Compound; Symmetry; System; Method; Remark; Result
Sb2RuFeO6; #146; -; WC; -; "electronic DOS in a window of about ±0.2 eV centered on the Fermi energy 0.671 states/eV per atom; DOS spin polarization near EF 37.38 %; largest local spin magnetic moment μ_spin 3.396 Bohr magnetons"
Nb2V2CN3; #44; uniaxial [001] strain of +1.5%; r²SCAN; -; "electronic DOS in a window of about ±0.2 eV centered on the Fermi energy 0.499 states/eV per atom; strain energy per atom 3.099 meV per atom; axial stress under uniaxial loading (tensile positive) 6.808 GPa"
intermetallic AuCuNiSn; #31; -; GGA-PBE; -; electronic DOS in a window of about ±0.2 eV centered on the Fermi energy 0.457 states/eV per atom
Ga3AlPBi3; Cm; -; GGA-PBE; doubtful; electronic DOS in a window of about ±0.2 eV centered on the Fermi energy 0.086 states/eV per atom
Cu3Au-type PtNi3; -; at 8 gigapascals; LDA; -; "electronic DOS in a window of about ±0.2 eV centered on the Fermi energy 1.697 states/eV per atom; DOS spin polarization near EF -46.87 %; largest local spin magnetic moment μ_spin 0.553 Bohr magnetons"
TiTaCo3Al3; Pmm2; at 6 GPa; revPBE; -; electronic DOS in a window of about ±0.2 eV centered on the Fermi energy 0.858 states/eV per atom
titanium tungsten silicide (TiWSi4); #22; -; optB86b-vdW; -; electronic DOS in a window of about ±0.2 eV centered on the Fermi energy 0.330 states/eV per atom
WAsBi; #31; -; r²SCAN; -; electronic DOS in a window of about ±0.2 eV centered on the Fermi energy 0.493 states/eV per atom
intermetallic Co3Au; #221; uniaxial [111] strain of +4.5%; r²SCAN; -; "electronic DOS in a window of about ±0.2 eV centered on the Fermi energy 0.684 states/eV per atom; average electron speed at the Fermi level 3.780 10⁵ m/s; DOS spin polarization near EF -61.84 %; largest local spin magnetic moment μ_spin 1.965 Bohr magnetons"
NbIr2; P6422; at 4.5 GPa; GGA-PBEsol; -; electronic DOS in a window of about ±0.2 eV centered on the Fermi energy 1.015 states/eV per atom
SnReSTe3; #156; -; LDA; -; electronic DOS in a window of about ±0.2 eV centered on the Fermi energy 0.616 states/eV per atom
strontium ruthenium tin oxide (SrRu2SnO6); #123; at 8 gigapascals; LDA; -; electronic DOS in a window of about ±0.2 eV centered on the Fermi energy 0.872 states/eV per atom